clean Au(111), ordered monolayer of the carboxylic acid C3H6O2 (R-COOH → RCOO* + ½ H2, R = ethyl), 5.49 molecules/nm², 2 per cell by r2SCAN+rVV10 on rev-vdW-DF2 geometries (remark: this kind of calculation missed its lab check; such changes were mostly too negative; without the herringbone reconstruction) => ΔΦ -0.73 eV